Calculated properties

| compound | symmetry | system | method | result |
|---|---|---|---|---|
| Rh$_3$Ni$_3$Ru$_2$Al$_8$ | P4/mmm, tetragonal | P4/mmm order with 67% unlike pairs | MN15-L | density of states within about 0.4 eV of the Fermi level 0.353 states/eV per atom |
| NbPdSi | Pnma, orthorhombic | +2% uniaxial strain along [100], other dimensions held | r2SCAN+D3(BJ)+SOC | density of states within about 0.4 eV of the Fermi level 0.520 states/eV per atom; energy relative to the unstrained cell 5.600 meV/atom; uniaxial stress, positive in tension 5.877 GPa |
| MoV3S6Se2 | C2/m | - | DFT-PBEsol | density of states within about 0.4 eV of the Fermi level 0.641 states/eV per atom |
| Mo3IrPtAl3 | P3 | P3 order with 58% unlike pairs | mBEEF | density of states within about 0.4 eV of the Fermi level 0.743 states/eV per atom |
| La$_2$GaAl$_2$Sn | Imm2, orthorhombic | - | DFT-r2SCAN | density of states within about 0.4 eV of the Fermi level 0.397 states/eV per atom; energy relative to the P-6m2 order with 25% unlike pairs -26.29 meV/atom |
| Ga$_6$N$_2$P$_3$As | P3m1, trigonal | - | LAK | density of states within about 0.4 eV of the Fermi level 0.039 states/eV per atom |
| Ge$_5$Se$_7$ | C2/m, monoclinic | +3% uniaxial strain along [100] | r2SCAN+rVV10 | density of states within about 0.4 eV of the Fermi level 0.264 states/eV per atom |
| TaSn$_3$S$_5$Te$_3$ | P3m1, trigonal | - | rev-vdW-DF2 | density of states within about 0.4 eV of the Fermi level 0.587 states/eV per atom |
| Cu$_8$Sn$_3$ | C2/m, monoclinic | on the lattice of Ag8Sn3 | DFT-r2SCAN | density of states within about 0.4 eV of the Fermi level 0.302 states/eV per atom |
| CoPt$_2$Ni$_8$ | C2/m, monoclinic | +1% biaxial strain in the (010) plane, other dimensions held | DFT-r2SCAN | density of states within about 0.4 eV of the Fermi level 1.084 states/eV per atom; spin polarisation near the Fermi level -70.86 %; largest spin moment on one atom 2.056 μB |
| Pd$_8$Mn | I4/mmm, tetragonal | spins alternating (101) planes | DFT-r2SCAN | density of states within about 0.4 eV of the Fermi level 1.118 states/eV per atom; largest spin moment on one atom 4.124 μB |
| Co$_2$Ni$_3$Si$_{10}$ | Immm, orthorhombic | +2.4% biaxial strain in the (001) plane | revTPSS | density of states within about 0.4 eV of the Fermi level 0.193 states/eV per atom |
| Al2BN2As | P3m1 | - | DFT-r2SCAN | density of states within about 0.4 eV of the Fermi level 0.095 states/eV per atom |
| Ta$_2$NbReSe$_8$ | Pmm2, orthorhombic | - | DFT-HSE06 | density of states within about 0.4 eV of the Fermi level 0.267 states/eV per atom |
| Fe$_2$TeS$_6$ | P4$_2$/mnm, tetragonal | at 10 GPa | DFT (LDA) | density of states within about 0.4 eV of the Fermi level 0.713 states/eV per atom; spin polarisation near the Fermi level -7.28 %; largest spin moment on one atom 1.000 μB |
| BaSr2RuSb2O6 | P3m1 | - | LAK | density of states within about 0.4 eV of the Fermi level 0.291 states/eV per atom |